Computed values

We ran r2SCAN+rVV10 on a gain peak (mostly the symmetric C-H stretch of CH3 bonded to C) in the infrared difference spectrum (after less before, reacting groups only, field normal to the surface, 20 cm-1 line width) of the step O-H* + Si(nPr)Cl3 → O-Si(nPr)Cl2* + HCl on amorphous SiO2 with 4.1 OH per nm² (1.5 nm² cell) (remark: not checked against measurements; one small patch, and a learned potential made the glass; the product may have lower forms) and found that its IR intensity increase ΔI per cell, as one line of the same peak height is 6.3 km/mol.
We ran r2SCAN+rVV10 on a gain peak (mostly the antisymmetric stretch of H bonded to two Si) in the infrared difference spectrum (after less before, reacting groups only, field normal to the surface, 20 cm-1 line width) of the step SiH2Cl* → SiH* + HCl(g) (at two bonded surface atoms (Ge-SiH2Cl and Ge-H)) on otherwise hydrogen-terminated Si(110) surface (supercell cross-section 1.3 nm²) (remark: not checked against measurements; this method's intensities are noisy on Si and Ge, and weak ones by twofold or more; the product may have lower forms) and found that its IR intensity increase ΔI per cell, as one line of the same peak height is 64 km/mol.
We ran r2SCAN+rVV10 on a gain peak (mostly the wag of NH2 bonded to Mo and Si) in the infrared difference spectrum (after less before, reacting groups only, field normal to the surface, 20 cm-1 line width) of the step Mo(CO)6 → Mo(CO)5* + CO on (0001) face of beta-Si3N4 carrying 6.0 NH2 sites and 6.0 NH sites per nm² (supercell cross-section 1.5 nm²) (remark: not checked against measurements; the product may have lower forms) and found that its IR intensity increase ΔI per cell, as one line of the same peak height is 48 km/mol.
When a gain peak (mostly the O-H stretch of hydrogen-bonded OH bonded to two Al; the lower in wavenumber of 2 such) in the infrared difference spectrum (after less before, reacting groups only, field normal to the surface, 20 cm-1 line width) of the step O-H* + Hf(MeCp)2Me(OMe) → O-Hf(MeCp)2(OMe)* + CH4 on hydroxylated α-Al2O3(0001) with a bridging OH density of 15.3 nm⁻² (supercell cross-section 1.4 nm²) is calculated with r2SCAN+rVV10 (remark: not checked against measurements; the product may have lower forms), the IR intensity increase ΔI per cell, as one line of the same peak height is 200 km/mol.